First-principles data

Within r2SCAN on HSE06 geometries, a Cd-for-Si substitution in β-Si3N4 (charge -1, spin 1/2, about Cs symmetry, nucleus: N with 3 Si at 1.72 to 1.74 Å, 2.73 Å from the atom with the most spin, mean of 2 alike) is found to have a ¹⁴N quadrupole coupling constant e²qQ/h of -2.21 MHz and a N↑ − N↓ in the atom's Voronoi cell of 0.025 electrons.
Within r2SCAN on HSE06 geometries, a Sr-for-Al substitution in wurtzite AlN (charge +2, spin 3/2, about Cs symmetry, nucleus: N with 3 Al at 1.90 to 1.94 Å and 1 Sr at 2.30 Å, with the most spin, mean of 3 alike) (remark: the ground state is unsure) is found to have a ¹⁴N quadrupole coupling constant e²qQ/h of 4.57 MHz and a N↑ − N↓ in the atom's Voronoi cell of 0.698 electrons.